Computed values

According to DFT (PBEsol), Ru/Co(2 ML)/Cu(111) (single adatom, pseudomorphic film) (remark: the same calculation in r2SCAN+rVV10 missed its lab check on metal adatoms; the added element's arrangement is assumed) has an E_ads (vs. isolated atom, negative = bound) of -5.545 eV.